crystal & space group & system & functional & remark & magnetic moment [μB per atom] \\
\hline
Co1 Ir1 & P-3m1 & - & DFT (PBEsol) & - & 0.81 \\
Cd1 Ce2 Pb1 Pt2 & Cm & - & DFT (PBE) & - & 0.22 \\
Ru3 Si1 & Fm-3m & - & DFT (PBEsol) & - & 0.41 \\
WHf2VO8 & Pm & on the lattice of WTi2VO8 & DFT (r2SCAN) & - & 0.17 \\
CrTaSe2Te2 & P-6m2 & - & DFT (PBEsol) & not the ground state & 0.31 \\
Co3 Fe1 & Pmmm & [010] axis strained uniaxially by -1% & DFT (PBEsol) & - & 1.79 \\
Mn1 O3 V1 & R-3 & at 3 GPa & HSEsol & - & 0.80 \\
Al3 Cu3 In1 O12 Sc2 & Cm & - & DFT (PBEsol) & - & 0.13 \\